Simulation summary

trigonal CuI (copper(I) iodide) (P3m1), freestanding sheet, 3 ML | r2SCAN meta-GGA | m_e*: 0.33 m_0